Computed values

Q: What does harmonic transition-state theory on r²SCAN+rVV10//rev-vdW-DF2 give for the elementary step SiHOH* + * → SiOH* + H* on tetragonal MoSi2(112) with Si termination (remark: the same calculation in rev-vdW-DF2 missed its lab check on barriers)?
A: The 200 °C forward rate constant, log10(k/s⁻¹) is 5.6, the 300 °C forward rate constant, log10(k/s⁻¹) is 6.8 and the 400 °C forward rate constant, log10(k/s⁻¹) is 7.7.

Task: estimate the r²SCAN+rVV10 with HSE06 band edges result for B on Te's site in rhombohedral Bi2Te3 in R-3m (on the 6c site with 3 Bi + 2 Te neighbours at a mean 3.36 Å, in the growth that favours it most, with chemical potentials relative to the elements of 0 eV for B and -0.45 eV for Te) (remark: not checked against measurements).
Answer: ΔE_f(q = +3) with the Fermi energy at the VBM 2.52 eV, ΔE_f(q = +2) with the Fermi energy at the VBM 3.10 eV, ΔE_f(q = +1) with the Fermi energy at the VBM 3.53 eV, ΔE_f(q = -1) with the Fermi energy at the VBM 3.94 eV, ΔE_f(q = -2) with the Fermi energy at the VBM 4.57 eV and ΔE_f(q = -3) with the Fermi energy at the VBM 5.51 eV

Task: estimate the r2SCAN meta-GGA result for an O atom (bonded to 2 In and 2 Ga; 2.99 Å from the defect) at an O vacancy holding one H (charge +1; as H on metal; the missing O was bonded to 2 In and 2 Ga; nearest metals In at 2.2 Å, Ga at 2.4 Å, Ga at 2.4 Å, In at 2.8 Å and Ga at 3.4 Å) in amorphous oxide of In and Ga in the atomic ratio 1:1 (remark: such values missed their lab check; a learned potential made the glass).
Answer: ¹⁷O QCC (C_Q) 3.76 MHz and EFG asymmetry parameter η 0.25

Task: estimate the r²SCAN with HSE06 band edges result for an interstitial iron atom (Fe_{i}) in ordered Ga0.125Al0.875N in Cm (ordered phase of the alloy) (remark: a lower state may be missing; less sure for a partly filled d or f shell; the host's gap may be too narrow).
Answer: E(2+/+) - E_VBM 2.33 eV, E_CBM - E(2+/+) 2.90 eV, E(+/0) - E_VBM 3.60 eV, E_CBM - E(+/0) 1.63 eV, E(0/−) - E_VBM 5.00 eV and E_CBM - E(0/−) 0.23 eV

Task: estimate the scalar-relativistic r²SCAN result for a single gas-phase pair of neutral Tc and Pd atoms (different orbitals for different spins, lowest state found).
Answer: mean-square total spin ⟨S²⟩ at a distance of 2.2 Å 8.90

Task: estimate the PBEsol + dilute-defect thermodynamics result for a vacant yttrium site (VY) in Al3Y in P63/mmc (remark: not checked against measurements).
Answer: low-temperature effective formation energy at exact stoichiometry 1.88 eV

Task: estimate the r²SCAN on r²SCAN+rVV10 geometries result for a surface Ti atom (bonded to 8 Si, and to I of the adsorbate; 0.1 Å above the adsorbate-free surface's top heavy atom; one of 2 alike) beside reacted SiH2I2 (split into SiH2 (on Si and Ti) and 2 × I (on Ti)) on bare C54-phase TiSi2(001) (coverage 0.64 × 10¹⁴ cm⁻²) (remark: the thin slab distorts; the surface is metastable, as it has a lower form; other products may be lower).
Answer: ground-state Bader charge of Ti 1.32 e, Bader charge of Ti with the core hole (hole charge included) 0.91 e and initial-state Ti 2p3/2 CLS range over like atoms (max − min) 0.14 eV

Q: What does DD-r²SCAN give for an aluminum dopant on a zirconium site (AlZr) in monoclinic zirconia (μ_tot(q = 0) = 1 μB, μ_tot(q = -1) = 0 μB) (remark: the same atoms are lower as another defect; such barriers missed their lab check, and real ones can be far lower)?
A: The classical barrier for electron capture at charge state 0 (configuration-coordinate diagram) is 2.31 eV.

Q: What does LAK on r²SCAN geometries give for InGaZnO4:Nb (R3m, 11.1% substitution on the Ga site, [Nb] = 1.4×10²¹ cm⁻³) (Ga/Zn layer-ordered crystal, periodic neutral dopants on C_s sites, pristine r2SCAN cell, no SOC) (remark: not checked against measurements; another form is close in energy, and other methods may prefer it)?
A: The scattering potential of the dopant for conduction electrons (product of cell volume and r.m.s. matrix element, wave vector change 0.73 Å⁻¹, 1.51 eV from the band edge) is 51 eV Å³.

Task: estimate the rev-vdW-DF2//r²SCAN+rVV10 result for ZrCp(NMe2)3 adsorbed on β-Si3N4(0001) with 6.0 OH and 6.0 NH per nm² (coverage 0.67 per nm², reacted: ZrC11H24N3 (with H from the surface, on O)) (remark: not checked against measurements; the surface is metastable, as it has a lower form; other products may be lower).
Answer: reactive adsorption energy relative to the gas-phase molecule (negative = exothermic) -1.31 eV

Task: estimate the HSE06-D3(BJ)//r²SCAN+rVV10 result for the reaction Si-H* + AlMe2(OiPr) → Si-Me* + AlHMe(OiPr) (ligand's swap with surface hydrogen) on H-terminated Si(100)-(2×1) with one H per dimer atom (periodic cell with a 1.18 nm² cross section) (remark: not checked against measurements).
Answer: adsorption energy prior to reaction (negative values indicate binding) -0.68 eV, net energy change from isolated reactants to isolated products -0.03 eV, ΔE (separated reactants → adsorbed products, before desorption) -0.46 eV and gaseous product desorption energy 0.43 eV

Q: What does r²SCAN+rVV10//rev-vdW-DF2 give for the reaction cyclo[CH(SiCl2)CHCHCHCH]* → (Cp)* + SiCl2* on Si-terminated ZrSi2(021) (axes c < a < b) (remark: not checked against measurements)?
A: The energy change of the surface reaction, each species adsorbed on its own is -0.35 eV.

Task: estimate the optB88-vdW//rev-vdW-DF2 result for TiCp adsorbed on N/Ti-terminated TiN(100) (remark: the same calculation in rev-vdW-DF2 missed its lab check).
Answer: formation energy relative to Ti(s), CH4(g) and H2(g) 5.07 eV

Q: What does r²SCAN + T-matrix give for an interstitial nickel atom (Ni_{i}) in cubic boron arsenide (neutral charge state) (remark: not checked against measurements; rough, as an atom is too loosely held to be harmonic)?
A: The resonant frequency of phonon–defect scattering is 1.6 THz.

Q: What does HSE06-D3(BJ)//r²SCAN+rVV10 give for the reaction In(hfac)2* + F* → In vacancy + InF(hfac)2(g) at a top In atom (originally bonded to 3 O and 3 F) on fluorinated (111) surface of cubic bixbyite In2O3, 3.4 F atoms/nm² (lateral cell area of 1.78 nm²) (remark: not checked against measurements; a state may be metastable)?
A: The energy required for desorption of the etch product is 4.57 eV.

Task: estimate the transition-state theory on optB88-vdW//r²SCAN+rVV10 result for the reaction O-[C4H12NSi]* + MoCl5 → O-MoCl4* + [C4H12NSi]Cl at a full inhibitor layer of bis(dimethylamino)dimethylsilane (bound by SiMe2(NMe2)2 + H* → SiC4H12N* + C2H7N; 2.1 per nm²), less one molecule per cell, on amorphous SiO2 surface bearing 4.1 OH groups per nm² (at a gas pressure of 10 Pa, in a 1.45 nm² simulation cell) (remark: not checked against measurements; one patch of a glass that a learned potential made; the reference layer relaxed to a lower form; the slab has a lower form; with estimated vibrations).
Answer: log10 of net reaction events per site per second at 250 °C, disregarding competing reactions -13.1, log10 of net reaction events per site per second at 400 °C, disregarding competing reactions -10.3 and log10 of net reaction events per site per second at 550 °C, disregarding competing reactions -8.5

Q: What does LAK on r²SCAN geometries give for an O atom (neighbours Zn at 1.86 Å (which has 2 O), Ga at 1.87 Å (5 O), Zn at 1.97 Å (4 O); 1.79 Å from the defect) at an O vacancy holding one H (charge 0; as H on metal; the missing O was bonded to 2 Ga and 1 Zn; nearest metals Zn at 1.4 Å, Ga at 1.9 Å, Ga at 2.3 Å, Zn at 3.1 Å and Zn at 3.7 Å) in amorphous multicomponent oxide with In, Ga and Zn cations in a mole ratio of 1:3:2 (remark: not checked against measurements; a learned potential made the glass; this form is never the stable one in HSE06)?
A: The isotropic component of the ¹⁷O hyperfine tensor is -38.2 MHz, the smallest-magnitude ¹⁷O A-tensor principal component is -25.1 MHz, the ¹⁷O hyperfine coupling A_yy (intermediate-magnitude principal value) is -25.3 MHz and the oxygen-17 principal hyperfine parameter A of largest magnitude is -64.3 MHz.

Q: What does transition-state theory on rev-vdW-DF2//r²SCAN+rVV10 give for tricarbonyl(1,3-cyclohexadiene)ruthenium adsorbed on Pt (111), bare (lateral cell area: 1.07 nm²) (remark: this method missed its lab check on desorption; its electronic state is in doubt; the adsorbed molecule has a nearly broken bond)?
A: The Arrhenius E_a for molecular desorption at 250 °C is 2.46 eV, the log10[k_des,mol (s⁻¹)] at 150 °C is -9.2, the log10[k_des,mol (s⁻¹)] at 250 °C is -3.6, the log10[k_des,mol (s⁻¹)] at 350 °C is 0.2 and the log10[k_des,mol (s⁻¹)] at 450 °C is 2.9.

Q: What does rev-vdW-DF2//r²SCAN+rVV10 give for the reaction PH3(g) → PH2* + H* (dissociative adsorption) at neighbouring atoms of two dimers in one row (bare Ge and bare Ge) on clean Si(001)-(2×1) (2.36 nm² slab cell) (remark: r2SCAN+rVV10 missed its lab check on barriers; a higher saddle may lie on the way; the path was followed in a higher electronic state)?
A: The TS energy vs. separated reactants is -0.06 eV and the reverse activation barrier E_a(rev) is 0.97 eV.

Task: estimate the HSE06 on r²SCAN geometries result for an In atom (bonded to 5 O and 1 H; to 6 O without the defect; 1.96 Å from the defect) at an O vacancy holding one H (charge +1; as H on metal; the missing O was bonded to 2 Ga and 1 Zn; nearest metals Ga at 1.8 Å, Ga at 2.0 Å, Zn at 2.7 Å, Zn at 2.9 Å and Zn at 3.2 Å) in amorphous InGaZnO4 (cooled at 3 K/ps) (remark: such values missed their lab check, which had only other elements; a learned potential made the glass).
Answer: ¹¹⁵In nuclear quadrupole coupling constant (C_Q) -161 MHz

Q: What does r2SCAN meta-GGA give for In,Ta-codoped polar orthorhombic ZrO2 (Pca2₁) with 6.25% In and 6.25% Ta on the cation sites (zero external stress, one special quasi-random Zr28In2Ta2O64 cell, domain-wall-free switching with interchange of the spacer and polar layers) (remark: not checked against measurements; another path to the same state is lower)?
A: The ferroelectric switching energy barrier is 59.1 meV per formula unit.

Task: estimate the r²SCAN+rVV10 result for H2S(ads) on bare monoclinic-phase WO3(001) (undissociated, 0.92 molecules/nm²).
Answer: length of the shortest adsorbate-to-surface S-W bond 2.82 angstrom, shortest hydrogen bond donated by the adsorbate's S-H group, H···O distance 2.06 angstrom and largest adsorption-induced change in S-H bond length 0.011 angstrom

Q: What does r²SCAN + a Boltzmann size-effect model give for gamma′-Cu3Al ((001)-oriented top face, current direction [100], single-crystalline, specularity p = 0, a axis shorter than b) (remark: not checked against measurements; its bulk resistivity comes from a calculation that missed its lab check)?
A: The line resistivity at 295 K (5 nm CD, aspect ratio 1) is 18.8 μΩ·cm, the line resistivity at 295 K (10 nm CD, aspect ratio 1) is 11.1 μΩ·cm and the line resistivity at 295 K (20 nm CD, aspect ratio 1) is 7.14 μΩ·cm.

Q: What does RPBE//rev-vdW-DF2 give for Al(CH3)3 adsorbed on Al/Ir-terminated IrAl(110) (remark: the same calculation in rev-vdW-DF2 missed its lab check on binding energies; a bond is so stretched that an adsorbate may be little more than its pieces; some starts fell apart, so it may be short-lived)?
A: The ΔG of adsorption at 200 °C and a pressure of 10 Pa, harmonic adsorbate model is 0.57 eV, the ΔG of adsorption at 300 °C and a pressure of 10 Pa, harmonic adsorbate model is 0.83 eV and the ΔG of adsorption at 400 °C and a pressure of 10 Pa, harmonic adsorbate model is 1.10 eV.

Task: estimate the rev-vdW-DF2//r²SCAN+rVV10 result for adsorbed WCl5 on a bare α-Al2O3 (0001) surface (coverage 0.73 per nm², reacted: split into WCl4 (on Al and O) and Cl (on Al), 1 W-Cl bond opened) (remark: not checked against measurements; other products may be lower).
Answer: reactive adsorption energy relative to the gas-phase molecule (negative = exothermic) -3.18 eV

Task: estimate the r²SCAN-D4//ωB97X-D3(BJ) result for the reaction of Si(CH3)4 with HCl to form SiCl(CH3)3 and CH4 in the gas phase (remark: the same calculation in ωB97M-V missed its lab check on activation energies).
Answer: singlet TS enthalpy relative to isolated reactants (T = 298 K) 134.4 kJ mol⁻¹

Task: estimate the CCSD(T)//PBE0-D3(BJ) result for the gas-phase reaction InH2I → InH2 + I (remark: not checked against measurements).
Answer: bond-breaking enthalpy at 298 K 298.1 kJ mol⁻¹

Task: estimate the scalar-relativistic r²SCAN result for an isolated system of two neutral scandium atoms (different orbitals for different spins, lowest state found).
Answer: N↑ − N↓ at 0.5 Å separation 0.00, N↑ − N↓ at 0.6 Å separation 0.00, N↑ − N↓ at 0.7 Å separation 0.00, N↑ − N↓ at 0.8 Å separation 2, N↑ − N↓ at 1 Å separation 4 and N↑ − N↓ at 1.1 Å separation 4

Task: estimate the HSE06 on r²SCAN geometries result for a Zn atom (bonded to 4 O; 3.84 Å from the defect) at an O vacancy (charge +2; the missing O was bonded to 1 Ga and 2 Zn; nearest metals Zn at 2.0 Å, Ga at 2.0 Å, Zn at 2.5 Å, Zn at 3.2 Å and Ga at 3.2 Å) in amorphous oxide of Ga and Zn in the atomic ratio 1:5 (remark: such values missed their lab check; a learned potential made the glass).
Answer: QCC C_Q for Zn-67 -7.9 MHz

Q: What does r²SCAN+rVV10 give for S-for-Ti substitution in a freestanding monolayer of TiS3 (remark: the carrier is lower when delocalised; such values missed their lab check)?
A: The E(+/0) - E_VBM is -0.31 eV, the E_CBM - E(+/0) is 0.83 eV, the (+1/0) transition level referenced to vacuum is -5.90 eV, the E(0/−) - E_VBM is 1.27 eV, the E_CBM - E(0/−) is -0.75 eV and the (0/-1) transition level referenced to vacuum is -4.32 eV.

Task: estimate the PBEsol + non-self-consistent spin-orbit coupling on rescaled r²SCAN geometries result for an unsupported 0.75-nm-thick nanosheet with (100) faces, made of RuAl (ruthenium aluminide) in Pm-3m (5-atomic-layer slab, Al termination on both surfaces, 300 K, current ∥ [011]) (remark: not checked against measurements).
Answer: Sharvin conductance per unit width with E_F shifted by -0.2 eV 6.02 G₀/nm, Sharvin conductance per unit width with E_F shifted by -0.1 eV 5.30 G₀/nm, Sharvin conductance per unit width with E_F shifted by +0.1 eV 4.29 G₀/nm and Sharvin conductance per unit width with E_F shifted by +0.2 eV 4.04 G₀/nm

Q: What does DFT (PBEsol) give for In at the Σ5 (001) twist boundary in face-centred cubic Cu (solute coverage of one atom per 0.64 nm²) (remark: only its sign in r2SCAN was checked against measurements)?
A: The change in ideal work of separation per segregant atom, Rice-Wang thermodynamic model, segregant at its most favourable site on either fracture surface (negative if embrittling) is -0.54 eV.